Computed values

Calculations on Cu2La2O5 (space group P4_2/m, No. 84) (temperature: 300 K) with r2SCAN meta-GGA yield a phonon frequency below which 50% of the heat is carried of 53 cm⁻¹ and a phonon frequency below which 90% of the heat is carried of 198 cm⁻¹. With r2SCAN meta-GGA, we obtain for SnCuGd3S7 (space group P6_3, No. 173) (temperature: 300 K) a phonon frequency below which 50% of the heat is carried of 33 cm⁻¹ and a phonon frequency below which 90% of the heat is carried of 79 cm⁻¹.